Compound & Symmetry & Functional & Remark & Result \\
\hline
SiAsSe & P2/m & r²SCAN+rVV10 & - & formation energy -0.24 eV per atom \\
Ti3Si21N32 & P-6 & HSE06 & - & computed band gap 3.19 eV \\
Na2ZnO2 & P21/c & r²SCAN & - & net magnetic moment 0.00 μB per atom \\
Zr2Fe3Ni(012) surface & P1 & r²SCAN & - & surface energy 2.29 J/m² \\
Na2As7Te12 & C2/m & r²SCAN & - & net magnetic moment 0.00 μB per atom \\
Ba4Ga2O7 & P2_1/c & r²SCAN & - & elongation of the equilibrium shape 1.06; flatness of the equilibrium shape 1.29; share of the equilibrium shape on its main form of face 33 %; mean surface energy of the equilibrium shape 0.74 J/m²; formation energy of a 5 nm particle -2.549 eV per atom; sphericity of the equilibrium shape 0.89 \\
Ti2Ge2F15(0001) surface & P3 & r²SCAN+U+rVV10 & perhaps lowered by a distortion & surface energy 0.18 J/m² \\
Ti2VC3 & P6_3/mmc & PBEsol & - & computed band gap 0.00 eV \\